Simulation summary

Q: What does HSE06 give for O_i near the a-Al₂O₃/a-InGaZn₄O₇ interface (0.7 Å into the amorphous Al2O3 from interface 1, bonded to 1 Al + 3 Zn at charge +1, bonded to 1 Al + 1 Ga + 1 Zn at charge -2) (remark: one site in one model; shallow levels aren't counted; the defect moves or rebonds away from this site; its depth differs with its charge)?
A: The q(EF = E_VBM), a-InGaZn₄O₇ is 1 e and the thermodynamically stable charge state for EF at the a-InGaZn₄O₇ CBM is -2 e.

Task: estimate the HSE06 result for near-interfacial V_O defect with one N atom added, a-HfO₂ on a-InGaZn₄O₇ (within non-crystalline InGaZn₄O₇, 2.7 Å from interface no. 1) (remark: one site in one model; shallow levels aren't counted; the passivant doesn't stay bonded at the defect; the defect moves or rebonds away from this site; includes a wider rearrangement of the stack; a more oxidized form may be more stable; its depth differs with its charge).
Answer: q(EF = E_VBM), a-InGaZn₄O₇ 5 e